Computed values

| formula | case | theory | remark | radius of the largest cavity at a strain of 18%, from its centre to the nearest nucleus [Å] | maximum relative lateral slip of neighbor atoms at 18% strain [Å] |
|---|---|---|---|---|---|
| Zn substituting for Cu at the Σ5 (310)[001] symmetric tilt grain boundary in fcc Cu | one Zn atom per 0.20 nm² of boundary, pulled along its normal at 0 K with the lateral lattice held, 40-site bicrystal 3.6 Å across at its narrowest with boundaries 12 Å apart, strain counted from the clean bicrystal's length | r2SCAN | not fully relaxed | 2.7 | 1.3 |